[r2SCAN+rVV10] clean (111) surface of copper, pentakis(dimethylamido)tantalum adsorbed on a full inhibitor layer of acetylacetone (enol) (bound by Hacac → C5H7O2* + ½ H2; 2.7 per nm²), 1.48 nm² of surface per supercell: shortest distance from the molecule's Ta to an inhibitor's H = 3.27 Å, Ta height of the precursor above the pristine layer's top heavy atom = 4.3 Å, Bader net charge of the adsorbate = 0.01 e
[r2SCAN-D4/SMD//B3LYP-D4] wet-etch step in which aqueous OH⁻ cleaves SiCl2(OH)-Cl at the Si-Cl bond, associative pathway, 3 additional explicit waters, etchant concentration 1 mol/L (remark: this method missed its lab check): ΔG‡(25 °C, largest rise from reactants or any earlier minimum) = 69.5 kJ mol⁻¹, log10 of the Eyring rate constant per bond (s⁻¹) at 25 °C and 1 M etchant = 0.6
[PBEsol] wurtzite-structure AlN with 25% of its cation sites occupied by Nd, no applied stress, one SQS realization with cell contents Al36Nd12N48 (remark: the same calculation in r2SCAN+rVV10 missed its lab check): ε_xx^∞ (x ⊥ c) = 5.97, electronic dielectric constant along [0001] = 6.00
[r2SCAN-D4//ωB97X-D3(BJ)] gaseous HfEt(NMe2), name: (dimethylamido)(ethyl)hafnium (remark: not checked against measurements; the spin-orbit correction may lower a closed shell slightly too much; more diffuse functions might bind the anion more): adiabatic electron affinity (EA_a) = 0.30 eV
[r2SCAN] monoclinic ZrO2 [P2_1/c], vacancy-H pair (V_Zr–H_i), in the q = -3 charge state: Bader charge of one O atom 1.5 Å from the defect center = -1.35 e, Bader charge of one O atom 1.9 Å from the defect center = -1.24 e, Bader charge of one O atom 2.3 Å from the defect center = -1.23 e, Bader charge of one O atom 2.6 Å from the defect center = -1.30 e, Bader charge of one O atom 2.7 Å from the defect center = -1.28 e, Bader charge of one O atom 2.8 Å from the defect center = -1.30 e
[r2SCAN+rVV10] polar orthorhombic (Pca21) ZrO2 with Yb on 6.25% of the cation sites and compensating vacancies on 1.56% of the O sites, stress-free, one quasi-random Zr30Yb2O63 cell: average Z*_Born(Yb) = 3.90 e, average Z*_Born(Zr) = 5.34 e, average Z*_Born(O) = -2.67 e
[r2SCAN] alpha-quartz SiO2, B-P pair (BSi–PSi), charge +1, C1 symmetry, local vibrational mode: the highest of 2, in a phonon gap: mode kinetic energy fraction on O at 1.44 Å from the defect's B = 0.44, KE(defect B)/KE(mode) = 0.16, mode kinetic energy fraction on O at 1.43 Å from the defect's B = 0.10, mode kinetic energy fraction on O at 1.45 Å from the defect's B = 0.08, fractional contribution to the mode kinetic energy from a Si atom in the neighbourhood of the defect = 0.08, KE(defect P)/KE(mode) = 0.03
[rev-vdW-DF2] cyclo[CH2CH2CH2CH2CH2]_ads → cyclo[CH2CH2CH2CH2CH]_ads + H_ads at the iridium (211) surface (remark: this method missed its lab check): barrier height from the adsorbed reactant to the transition state = 0.31 eV, E_TS relative to the gas-phase reactant = -0.43 eV
[ωB97X-D3(BJ)] gaseous C2F5I⁻, doublet, anion of: pentafluoroiodoethane: length of the shortest C-F bond = 1.339 Å, longest C–F bond length = 1.367 Å, distance between the C atoms = 1.519 Å, bond length r(C-I) = 2.824 Å
[PBEsol at r2SCAN's lattice] β-Si3N4, Mg-vacancy pair (MgSi–VN), charge +1, Cs symmetry, local vibrational mode: the highest of 2, mostly of atoms other than the defect's Mg: wave number within the harmonic approximation = 1181 cm^-1
[BEEF-vdW on rescaled rev-vdW-DF2 geometries] out-diffusion of nitrogen at the Al-terminated (001) surface of θ-CuAl2, 1.4 N/nm², most stable site at 2.15–5 Å depth → most stable site at depth ≤ 2.15 Å (remark: not checked against measurements): effective barrier for the overall process, ZPE not included = 1.15 eV
[RPBE + transition-state theory with r2SCAN vibrations] Al2Ca [Fd-3m], 0.2 at.% excess Ca (remark: the same calculation in r2SCAN missed its lab check on diffusion in compounds; a lower path may exist): activation energy for net-transport (non-tracer) diffusion of whole formula units at 300 °C = 1.33 eV, common logarithm of the net-transport formula-unit diffusivity (not a tracer diffusivity) in cm²/s at 100 °C = -22.5, common logarithm of the net-transport formula-unit diffusivity (not a tracer diffusivity) in cm²/s at 300 °C = -16.2, common logarithm of the net-transport formula-unit diffusivity (not a tracer diffusivity) in cm²/s at 400 °C = -14.5
[r2SCAN-D4/SMD//B3LYP-D4 with 12 explicit outer waters] reaction of [WO(O2)2(OH)(H2O)]⁻ with H2O2 in water to give [WO(HO2)(O2)2(H2O)]⁻ and H2O, ligand, in any protonation state: peroxide (remark: not checked against measurements, and ωB97M-V/SMD's mean absolute error on binding constants is 1.8 log units): log_10 K (25 °C) = -1.0
[B2GP-PLYP-D3(BJ)//ωB97X-D3(BJ)] gas-phase dissociation Ru(EtCp)Me(CO)2 → Ru(EtCp)(CO)2 + CH3 (remark: not checked against measurements): 0 K bond dissociation energy = 2.41 eV
[ωB97M-V/C-PCM//B3LYP-D4] aqueous-phase hydrolysis of the Si-N linkage by H3O⁺ in the Si(NH2)3-NHSi(CH3)3 cluster representing SiCN, 3 added explicit waters, c(etchant) = 1 mol/L, associative path instead of the lowest path located (remark: this method missed its lab check; the vibrations don't confirm a saddle; ωB97M-V's Si-N barriers are far below those from measured etch rates): ΔG‡(25 °C, largest rise from reactants or any earlier minimum) = 39.9 kJ mol⁻¹
[r2SCAN] interstitial H in amorphous In-Ga-Zn oxide (In:Ga:Zn = 1:4:1), 174-atom sample no. 4, Fermi level at the conduction band minimum, against ½H2 (remark: a learned potential made the glass; not checked against measurements): E_f at the most stable site (q = +1) = -1.08 eV, formation energy at the most stable site in charge state -1 (hydride only at charge -1) = 0.89 eV, ΔE_f of OH adjacent to two trapped electrons at its lowest-energy site (q = -1) = 0.07 eV
[PBEsol (partly with r2SCAN force constants) + T-matrix] zinc-blende AlP [F-43m], Sb-on-Al substitution (SbAl), in the q = +2 charge state (remark: not checked against measurements; the defect's scattering is probably a little low; a weak resonance can come from the cell's size): resonance frequency for phonon scattering = 2.4 THz
[PBEsol] anatase TiO2 with 1 Hf for Ti in 8 formula units, (101) film at -2% biaxial strain, space group Cm, the ideal anatase cell's axes, single domain at 0 K and fixed strain (remark: the same calculation in r2SCAN+rVV10 missed its lab check; the cell is polar, so this may be a frozen ferroelectric's response): ⟨ε_s⟩ = 47.5, out-of-plane static dielectric constant = 73.6, static k-value in the a direction = 70.8, ε_b(0) = 45.3, c-axis static dielectric constant = 26.3
[PBEsol] TiN(100)-supported Au_5 cluster (bare support), unreacted with the surface (remark: the same calculation in r2SCAN+rVV10 missed its lab check; a larger cell may hold a lower, longer shape): energy of the heaped or upright form less the flat-lying form = 0.79 eV
[PBEsol] (Gd, Ta) co-doped monoclinic Hf0.5Zr0.5O2 (P21/c) with 3.12% Gd and 3.12% Ta on the cation sites, no applied stress, one SQS realization with cell contents Hf15Zr15GdTaO64 (remark: not checked against measurements): shortest axis of the pseudocubic unit cell = 5.119 Å, median of the three pseudocubic lattice parameters = 5.201 Å, max(a_pc, b_pc, c_pc) = 5.286 Å
[ωB97M-V/SMD//B3LYP-D4] the second intermediate in the aqueous cleavage of the Si-O bond of SiF2-O in the ring SiF2O(SiH2O)3 (a cluster model of SiO2) by HF2⁻, 3 further explicit waters, etchant at 1 mol/L, associative path; at this point: adduct: Wiberg bond index (WBI) for the Si-O bond to the departing group = 0.48, central Si atomic charge (IAO) = 1.94 e, leaving O atom charge (IAO) = -0.97 e
[harmonic transition-state theory on optB88-vdW//rev-vdW-DF2] CH3CHCH2* → CH3CCH2* + H* on the N-terminated ε-TaN(10-11) surface (remark: the same calculation in rev-vdW-DF2 missed its lab check on barriers): log10(k_1/s⁻¹), forward step, T = 200 °C = 6.2, log10(k_1/s⁻¹), forward step, T = 300 °C = 7.5, log10(k_1/s⁻¹), forward step, T = 400 °C = 8.4, log10 k_b (s⁻¹ per site, unit coverages) at 300 °C = 1.8, log10 of the reactive sticking coefficient at 300 °C = 0.0
[transition-state theory on r2SCAN+rVV10] OH-terminated amorphous Al2O3 (7.2 OH nm⁻²), reaction MoO2Br2 → MoO2Br* + Br* at a full inhibitor layer of acetylacetone (enol) (bound by Hacac + OH* → C5H7O2* + H2O; 3.6 per nm²), less one molecule per cell,, in-plane cell area 1.11 nm², pressure of the gas 10 Pa (remark: not checked against measurements; from a constrained structure, not a true saddle; one patch of a glass that a learned potential made; the slab has a lower form; with estimated vibrations): log10 A (s⁻¹), reaction from the adsorbed state, 400 °C = 13.2, log10 of the first-order rate constant for reaction of the adsorbed species, in s⁻¹, at 400 °C = 4.4
[PBE0-D3(BJ)//ωB97X-D3(BJ)] reactant complex of the gas-phase abstraction Ru(PhEt)(chd) + CH3 → Ru(cyclo[CH2CHCHCHCHCH])(PhEt) + CH4, doublet; PhEt: ethylbenzene, chd: 1,3-cyclohexadiene (remark: not checked against measurements): relative enthalpy ΔH at 298 K (isolated reactants taken as zero) = -5.1 kJ mol⁻¹